DFT results

RPBE gives grain boundary diffusion of Zn along the Σ7 (321)[$\bar{1}$11] symmetric tilt boundary in fcc Al (remark: the same calculation in r2SCAN missed its lab check) a migration energy of the Zn–vacancy pair on Al sites along [$\bar{1}$11] of 0.47 eV, a migration energy of the Zn–vacancy pair on Al sites along [1$\bar{4}$5] of 0.55 eV, an activation energy for migration of the Zn interstitial or interstitialcy along [$\bar{1}$11] of 0.69 eV and an activation energy for migration of the Zn interstitial or interstitialcy along [1$\bar{4}$5] of 0.76 eV.
LAK ΔSCF on r²SCAN geometries predicts that an O atom (of a hydroxyl; neighbours Zn at 2.02 Å (which has 4 O), Zn at 2.06 Å (4 O), Zn at 2.10 Å (4 O); H at 0.972 Å; 0.97 Å from the defect) at interstitial H (charge -1; as a hydroxyl; nearest metals Zn at 2.4 Å, Zn at 2.5 Å, Zn at 2.6 Å, In at 3.3 Å and Ga at 3.4 Å) in low-density amorphous structure of InGaZnO$_4$ at 5.53 grams per cubic centimetre (remark: a learned potential made the glass; it may ionize in a larger cell; metals trap two of the electrons, and in HSE06 such forms are almost never as stable as charge +1; includes a lasting rearrangement of the glass; without the cell's charged background, about 0.2 eV higher per unit of positive charge) has an O 1s core-level binding energy shift relative to the O average in the defect-free film of 2.55 eV.
ωB97M-V/SMD//B3LYP-D4 with no outer waters gives the anation of [TiF$_3$(H$_2$O)$_3$]⁺ by F⁻ to yield [TiF$_4$(H$_2$O)$_2$] and H$_2$O in aqueous medium (remark: this method missed its lab check; the method's mean absolute error on like measurements is 8.1 log units) a log10 of the association constant at 25 °C of 25.9 and a standard Gibbs free energy of reaction at 25 °C of -148.0 kJ mol⁻¹.
r²SCAN+rVV10//rev-vdW-DF2 predicts that acac* + CH$_3$OH* → Hacac* + CH$_3$O* on Ru(10$\bar{1}$5) (Hacac: acetylacetone (enol), acac: acetylacetonate) (remark: not checked against measurements) has a reaction energy for separately adsorbed reactants and products of -0.23 eV.